{"compound": "Fdd2 PtF4(100) on R-3c Al2O3(0001)", "method": "r2SCAN+rVV10 with HSE06 band edges", "hole barrier from PtF₄ into Al₂O₃ [eV]": -1.03, "electron barrier from Al₂O₃ into PtF₄ [eV]": -5.92}
{"compound": "NaBr (100) [Fm3̄m]/ZrSe₃ (001) [P2₁/m] heterointerface", "method": "r2SCAN+rVV10 with HSE06 band edges", "hole barrier from NaBr into ZrSe₃ [eV]": -1.14, "electron barrier from ZrSe₃ into NaBr [eV]": 3.25}
{"compound": "BAs (111)B [F4̄3m]/BeS (111)A [F4̄3m] heterointerface, lattice match 4", "method": "r2SCAN+rVV10 with HSE06 band edges", "hole barrier from BAs into BeS [eV]": 2.02, "electron barrier from BeS into BAs [eV]": -0.308}
{"compound": "CuAlS₂ (110) [I4̄2d]/Ta₃N₅ (001) [Cmcm] heterointerface", "method": "r2SCAN+rVV10 with HSE06 band edges", "hole barrier from CuAlS₂ into Ta₃N₅ [eV]": 0.847, "electron barrier from Ta₃N₅ into CuAlS₂ [eV]": 1.75}
{"compound": "KCl (100) [Fm3̄m]/CuCrO₂ (11̄02) [R3̄m] heterointerface", "method": "r2SCAN+rVV10 with HSE06 band edges", "hole barrier from KCl into CuCrO₂ [eV]": -2.46, "electron barrier from CuCrO₂ into KCl [eV]": 0.874}
{"compound": "Fm-3m PbF2(111) on P63/mmc LaSeF(10-12), fit 2", "method": "r2SCAN+rVV10 with HSE06 band edges", "hole barrier from PbF₂ into LaSeF [eV]": -2.49, "electron barrier from LaSeF into PbF₂ [eV]": 0.493}
{"compound": "InP (111)A [F4̄3m]/InSe (0001) [P6₃/mmc] heterointerface, lattice match 2", "method": "r2SCAN+rVV10 with HSE06 band edges", "hole barrier from InP into InSe [eV]": 1.01, "electron barrier from InSe into InP [eV]": 1.27}
{"compound": "MgF₂ (100) [P4₂/mnm]/Si₃N₄ (101̄0) [P6₃/m] heterointerface, lattice match 2", "method": "r2SCAN+rVV10 with HSE06 band edges", "hole barrier from MgF₂ into Si₃N₄ [eV]": -3.77, "electron barrier from Si₃N₄ into MgF₂ [eV]": 0.0678}
{"compound": "P63/m Si3N4(0001) on Fd-3m Si(111)", "experimental value": "the interface of Si with Si3N4 (amorphous): valence band offset 1.5 eV (Si's edge is the higher, film, high-field injection and XPS), conduction band offset 2.1 eV (Si3N4's edge is the higher, film, approximate, polycrystalline Si gate)", "method": "r2SCAN+rVV10 with HSE06 band edges", "hole barrier from Si₃N₄ into Si [eV]": -1.97, "electron barrier from Si into Si₃N₄ [eV]": 2.71}
{"compound": "NaF (100) [Fm3̄m]/Rb₂PbCl₆ (100) [Fm3̄m] heterointerface", "method": "r2SCAN+rVV10 with HSE06 band edges", "hole barrier from NaF into Rb₂PbCl₆ [eV]": -1.61, "electron barrier from Rb₂PbCl₆ into NaF [eV]": 4.95}
{"compound": "GdTaO₄ (010) [P2/c]/Sr₂NI (0001) [R3̄m] heterointerface", "method": "r2SCAN+rVV10 with HSE06 band edges", "remark": "4f levels left out", "hole barrier from GdTaO₄ into Sr₂NI [eV]": -2.25, "electron barrier from Sr₂NI into GdTaO₄ [eV]": 0.556}
{"compound": "Fm-3m SrO(100) on I4mm Pb2ZrTiO6(110) [perovskite (100)]", "method": "r2SCAN+rVV10 with HSE06 band edges", "hole barrier from SrO into Pb₂ZrTiO₆ [eV]": -0.913}
{"compound": "Fm-3m CaF2(110) on Fd-3m MgSc2S4(110)", "method": "r2SCAN+rVV10 with HSE06 band edges", "hole barrier from CaF₂ into MgSc₂S₄ [eV]": -4.12, "electron barrier from MgSc₂S₄ into CaF₂ [eV]": 2.77}
{"compound": "P63/mmc InGaO3(0001) on Fd-3m C(111)", "method": "r2SCAN+rVV10 with HSE06 band edges", "hole barrier from InGaO₃ into C [eV]": -0.345, "electron barrier from C into InGaO₃ [eV]": -2.35}
{"compound": "ZnS (110) [F4̄3m]/BAsO₄ (100) [I4̄] heterointerface", "method": "r2SCAN+rVV10 with HSE06 band edges", "hole barrier from ZnS into BAsO₄ [eV]": 3.87, "electron barrier from BAsO₄ into ZnS [eV]": 0.533}
{"compound": "KTaO₃ (100) [Pm3̄m]/CaSnO₃ (010) [Pnma] heterointerface", "method": "r2SCAN+rVV10 with HSE06 band edges", "hole barrier from KTaO₃ into CaSnO₃ [eV]": -0.515, "electron barrier from CaSnO₃ into KTaO₃ [eV]": -1.29}
{"compound": "CeO₂ (110) [Fm3̄m]/AlP (110) [F4̄3m] heterointerface", "method": "r2SCAN+rVV10 with HSE06 band edges", "hole barrier from CeO₂ into AlP [eV]": -2.36, "electron barrier from AlP into CeO₂ [eV]": -1.14}
{"compound": "MgMoN₂ (0001) [P6₃/mmc]/ZnP₂ (001) [P4₃2₁2] heterointerface", "method": "r2SCAN+rVV10 with HSE06 band edges", "hole barrier from MgMoN₂ into ZnP₂ [eV]": 1.73, "electron barrier from ZnP₂ into MgMoN₂ [eV]": 0.886}
{"compound": "MgCl₂ (0001) [P3̄m1]/ThS₂ (100) [Pnma] heterointerface, lattice match 2", "method": "r2SCAN+rVV10 with HSE06 band edges", "hole barrier from MgCl₂ into ThS₂ [eV]": -2.05, "electron barrier from ThS₂ into MgCl₂ [eV]": 3.31}
{"compound": "SrTiO₃ (110) [Pm3̄m]/AgScO₂ (011̄2) [R3̄m] heterointerface", "method": "r2SCAN+rVV10 with HSE06 band edges", "hole barrier from SrTiO₃ into AgScO₂ [eV]": -1.00, "electron barrier from AgScO₂ into SrTiO₃ [eV]": -1.19}
{"compound": "ZnS (100) [F4̄3m]/Bi₂TeO₅ (100) [Aem2] heterointerface", "method": "r2SCAN+rVV10 with HSE06 band edges", "hole barrier from ZnS into Bi₂TeO₅ [eV]": 0.930, "electron barrier from Bi₂TeO₅ into ZnS [eV]": 1.25}
{"compound": "P3221 SiO2(01-11) on I23 Bi12SiO20(100)", "method": "r2SCAN+rVV10 with HSE06 band edges", "hole barrier from SiO₂ into Bi₁₂SiO₂₀ [eV]": -1.81, "electron barrier from Bi₁₂SiO₂₀ into SiO₂ [eV]": 2.68}
{"compound": "GeSe (001) [Pnma]/Sb₂Te₃ (0001) [R3̄m] heterointerface", "method": "r2SCAN+rVV10 with HSE06 band edges", "hole barrier from GeSe into Sb₂Te₃ [eV]": 0.00725, "electron barrier from Sb₂Te₃ into GeSe [eV]": 1.13}
{"compound": "BaTiO₃ (100) [P4mm]/PdP₂O₆ (210) [Pmna] heterointerface", "method": "r2SCAN+rVV10 with HSE06 band edges", "hole barrier from BaTiO₃ into PdP₂O₆ [eV]": 1.57, "electron barrier from PdP₂O₆ into BaTiO₃ [eV]": 0.903}